formula; space group; theory; result
Sc2IrGe2; #127; DFT (r2SCAN); "interband part of Im ε(ω) at a photon energy of 3 eV 19; interband part of Im ε(ω) at a photon energy of 5 eV 11"
Y5MgRh4; #123; DFT (r2SCAN); "interband part of Im ε(ω) at a photon energy of 3 eV 9.2; interband part of Im ε(ω) at a photon energy of 5 eV 9.0"
YbHgPb; #194; DFT (r2SCAN); "interband part of Im ε(ω) at a photon energy of 0.5 eV 85; interband part of Im ε(ω) at a photon energy of 0.75 eV 54; interband part of Im ε(ω) at a photon energy of 1 eV 35; interband part of Im ε(ω) at a photon energy of 1.25 eV 28; interband part of Im ε(ω) at a photon energy of 1.5 eV 28; interband part of Im ε(ω) at a photon energy of 2 eV 17"
Ti2Pd3Au; P4mm; DFT (r2SCAN); "interband part of Im ε(ω) at a photon energy of 0.5 eV 37; interband part of Im ε(ω) at a photon energy of 0.75 eV 18; interband part of Im ε(ω) at a photon energy of 1 eV 15; interband part of Im ε(ω) at a photon energy of 1.25 eV 15; interband part of Im ε(ω) at a photon energy of 1.5 eV 14; interband part of Im ε(ω) at a photon energy of 2 eV 21"